Computed values

crystal & symmetry & case & functional & result \\
\hline
InGaN$_{2}$ & P3m1 & +2% uniaxial strain along [11-20] & MACE-MPA-0 (machine-learned potential) & V/N 14.0 A^3/atom \\
ScLuO$_{3}$ & R$\bar{3}$c & - & HSE06+D3(BJ)-ATM & calculated energy gap 4.75 eV \\